Simulation summary

1. Si-Si bond scission in adsorbed Si2 to give 2 Si* on Ru(0001): harmonic transition-state theory on optB88-vdW//rev-vdW-DF2 (remark: the same calculation in rev-vdW-DF2 missed its lab check on barriers; an adsorbate's atoms are at most weakly bonded to each other) log10 of the forward rate constant in s⁻¹ at 200 °C 10.4, log10 of the forward rate constant in s⁻¹ at 300 °C 10.8, log10 of the forward rate constant in s⁻¹ at 400 °C 11.0
2. MoO2Br2_ads + SiH3_ads → MoO2Br_ads + SiH3Br_ads over Mo(110): harmonic transition-state theory on RPBE//rev-vdW-DF2 (remark: a much lower path may exist; only an estimate, as no saddle converged; further bonds break past the saddle) log₁₀(k1/s⁻¹), forward step, per site with θ = 1 for each adsorbed reactant, T = 200 °C -20.7, log₁₀(k1/s⁻¹), forward step, per site with θ = 1 for each adsorbed reactant, T = 300 °C -14.5, log₁₀(k1/s⁻¹), forward step, per site with θ = 1 for each adsorbed reactant, T = 400 °C -10.1, log10 of the reverse rate constant in s⁻¹ at 300 °C, per site at unit coverages -9.0
3. decomposition of surface-bound N2 to 2 surface-bound nitrogen atoms on Ir(211) already carrying 11.0 F per nm², periodic surface cell of 1.09 square nanometres: harmonic transition-state theory on RPBE//rev-vdW-DF2 (remark: the layer rearranges into a higher form than its reference, and a lower one may exist; the barrier may be too high, as the path starts above the reactants' lowest state; the reactant is unbound in this method, so this means little) log10 of the forward rate constant in s⁻¹ at 200 °C -15.3, log10 of the forward rate constant in s⁻¹ at 300 °C -10.6, log10 of the forward rate constant in s⁻¹ at 400 °C -7.3
4. surface reaction COH_ads → CO_ads + H_ads on single-crystal Rh(111): harmonic transition-state theory on RPBE//rev-vdW-DF2 log10 of the forward rate constant in s⁻¹ at 200 °C 3.1, log10 of the forward rate constant in s⁻¹ at 300 °C 4.8, log10 of the forward rate constant in s⁻¹ at 400 °C 6.0, log10 of the reverse rate constant in s⁻¹ at 300 °C, per site at unit coverages -2.4